Computed values

C11H11N5O7 (P-1) by r2SCAN+rVV10 -> electrons per atom (filled shells, N 2p) 2.3, band centre from the valence band top (filled shells, N 2p) -7.09 eV
Y6AgAu5 (Cmmm) by DFT (r2SCAN) -> interband ε2 (0.5 eV) 61, interband ε2 (0.75 eV) 49, interband ε2 (1 eV) 27, interband ε2 (1.25 eV) 11, interband ε2 (1.5 eV) 6.0, interband ε2 (2 eV) 5.1
Sc2(HPO3)3 (P63/m) by DFT (r2SCAN) -> electrons per atom (filled shells, O 2p) 5.0, band centre from the valence band top (filled shells, O 2p) -2.16 eV
Cs2CaGeBr6 (Fm-3m) by hybrid DFT (HSE06) -> theoretical band gap 4.0 eV
Rh3PdGa2 (Pmc2_1) by DFT (r2SCAN) -> mean Bader basin volume (Rh) 15.6 Å³, mean Bader basin volume (Pd) 15.2 Å³, mean Bader basin volume (Ga) 10.8 Å³
La2ZnSi (Fm-3m) by DFT (r2SCAN) -> volume 26 Å³/atom
BaSrAs2 (Cm) by hybrid DFT (HSE06) -> theoretical least direct gap 0.48 eV, theoretical band gap with spin-orbit coupling 0.29 eV, theoretical least direct gap with spin-orbit coupling 0.47 eV
LaY2Co6 (P6/mmm) by DFT (r2SCAN) -> electrons per atom (filled shells, Co 3d) 7.8, band centre from the Fermi level (filled shells, Co 3d) -2.36 eV
VP2H8Br6 (I4/m) by r2SCAN+rVV10 -> electron density of states mass 3.3 m_e, effective density of conduction states at 300 K 1.5e+20 per cm³, distance to the next conduction band of its spin 0.00 eV, distance to the conduction bottom of the other spin 0.80 eV, hole mass 6.6 m_e, hole density of states mass 3.7 m_e
TmCo2B2C (I4/mmm) by DFT (r2SCAN) -> mean Bader charge (Tm) 1.83 e, mean Bader charge (Co) -0.04 e, mean Bader charge (B) 0.37 e, mean Bader charge (C) -2.50 e
Sr2Au3Ga2 (Cmcm) by DFT (r2SCAN) -> states at Fermi level with spin-orbit coupling 0.39 per eV per atom
CaAg8In4 (I4/mmm) by DFT (r2SCAN) -> permittivity at 633 nm (ε1) -20, permittivity at 633 nm (ε2) 15
ZnAlSb2 (I-42d) by r2SCAN+rVV10 -> interband ε2 (3 eV) 4.4, interband ε2 (5 eV) 11
La4Pd2Ga5 (P2/m) by DFT (r2SCAN) -> interband ε2 (3 eV) 10, interband ε2 (5 eV) 7.5
RbAgCu2Br4 (I222) by r2SCAN+rVV10 -> electrons per atom (filled shells, Rb 4p) 6.0, band centre from the valence band top (filled shells, Rb 4p) -10.68 eV, electrons per atom (filled shells, Ag 4d) 9.9, band centre from the valence band top (filled shells, Ag 4d) -3.00 eV, electrons per atom (filled shells, Cu 3d) 9.8, band centre from the valence band top (filled shells, Cu 3d) -1.33 eV
Sr2FeWO6 (P-1) by hybrid DFT (HSE06) -> theoretical least direct gap 2.13 eV, theoretical band gap with spin-orbit coupling 2.02 eV
AgNbO(SeO3)2 (Cmcm) by r2SCAN+rVV10 -> field gradient Vzz (Se) -38.5 ×10²¹ V/m², field gradient's asymmetry (Se) 0.38
C22H10Cl4N2 (P-1) by r2SCAN+rVV10 -> nearest neighbours (C–H) 1.08 Å, nearest neighbours (C–N) 1.16 Å, nearest neighbours (C–C) 1.37 Å, nearest neighbours (C–Cl) 1.70 Å
NaBa2CuO4 (P4/mmm) by DFT (r2SCAN) -> nearest neighbours (Cu–O) 1.87 Å, nearest neighbours (Na–O) 2.28 Å, nearest neighbours (Ba–O) 2.79 Å
Zr6TaRh5 (Immm) by DFT (r2SCAN) -> states at the Fermi level per eV per atom of its element (Zr 4d) 0.66, states at the Fermi level per eV per atom of its element (Ta 5d) 0.73, states at the Fermi level per eV per atom of its element (Rh 4d) 0.66
yavapaiite-type BaTi(PO4)2 by hybrid DFT (HSE06) -> theoretical band gap 4.5 eV; vs measured: BaTi(PO4)2 (phase not stated): band gap 3.8 eV (298 K)
Ba2MgAu3In4 (P-4m2) by DFT (r2SCAN) -> plasma frequency 4.56 eV, rms Fermi velocity 6.26 ×10⁵ m/s, resistivity times mean free path 15.4 ×10⁻¹⁶ Ω m², lowest plasma frequency 3.87 eV, highest plasma frequency 4.86 eV, resistivity times mean free path along best axis 12.7 ×10⁻¹⁶ Ω m²
orthorhombic CsPbBr3 by r2SCAN+rVV10 -> elastic constant (C44) 6.4 GPa, elastic constant (C55) 13.2 GPa, elastic constant (C66) 7.6 GPa
Au2SbAs (R-3m) by DFT (r2SCAN) -> states at Fermi level with spin-orbit coupling 0.44 per eV per atom
Lu5Tc2O12 (C2/m) by r2SCAN shifted to the HSE06 gap -> refractive index at long wavelengths 2.33, electronic permittivity 5.41, refractive index at 589 nm 2.04, birefringence at long wavelengths 0.310, birefringence at 589 nm 0.667, onset of direct absorption at 1 per μm 1.65 eV
Fr2AmF8 (I4/mmm) by DFT (r2SCAN) -> mean electron effective mass 18.00 m_e
Sc2SnN (R-3m) by DFT (r2SCAN) -> mean Bader basin volume (Sc) 10.8 Å³, mean Bader basin volume (Sn) 31.0 Å³, mean Bader basin volume (N) 15.2 Å³
Ti2FeNi9 (P4/mmm) by DFT (r2SCAN) -> plasma frequency 2.58 eV, rms Fermi velocity 2.90 ×10⁵ m/s, resistivity times mean free path 29.5 ×10⁻¹⁶ Ω m², lowest plasma frequency 2.41 eV, highest plasma frequency 2.66 eV, resistivity times mean free path along best axis 26.4 ×10⁻¹⁶ Ω m²
SrBeAsF (P4/nmm) by DFT (r2SCAN) -> hole mass (in the ab plane) 0.30 m_e
YScIr2 (Cmmm) by DFT (r2SCAN) -> reflectance (450 nm) 29 %, reflectance (550 nm) 51 %, reflectance (633 nm) 66 %, reflectance (650 nm) 68 %
Pd3BiSb2 (Cmcm) by DFT (r2SCAN) -> states at the Fermi level per eV per atom of its element (Pd 4d) 0.24, states at the Fermi level per eV per atom of its element (Bi 6s) 0.061, states at the Fermi level per eV per atom of its element (Bi 6p) 0.50, states at the Fermi level per eV per atom of its element (Sb 5s) 0.079, states at the Fermi level per eV per atom of its element (Sb 5p) 0.47
CuPdO2 (Pmmm) by r2SCAN+U -> mean Bader basin volume (Cu) 11.0 Å³, mean Bader basin volume (Pd) 14.9 Å³, mean Bader basin volume (O) 10.5 Å³